{"compound": "α-cristobalite SiO2(101) with 4.9 single silanols per nm²", "system": "band of the C-C stretch of CH bonded to two C and Ru (mixed with the bend of CH bonded to two C and Ru; the lower in wavenumber of 2 such; 2 modes per cell) at the reacting site after the step O-H* + Ru(EtCp)(dmpd) → O-Ru(EtCp)* + Hdmpd (dmpd = 2,4-dimethylpentadienyl), 1.6 nm² cell", "method": "DFT (PBEsol)", "remark": "not checked against measurements; the product may have lower forms", "IR band intensity per simulation cell (electric field along the surface normal) [km/mol]": 2.2}
{"compound": "NH₂/H-terminated Si(100)-(2×1) (one of each per dimer, all NH₂ on the same side of the dimer row)", "system": "band of the antisymmetric N-H stretch of weakly hydrogen-bonded NH2 bonded to Si (one mode per cell) at the reacting site after the step N-H* + MoO2Cl2 → N-MoO2Cl* + HCl, 1.2 nm² cell", "method": "r2SCAN+rVV10", "remark": "not checked against measurements; this method's intensities are noisy on Si and Ge, and weak ones by twofold or more; the product may have lower forms", "IR band intensity per simulation cell (electric field along the surface normal) [km/mol]": 0.6}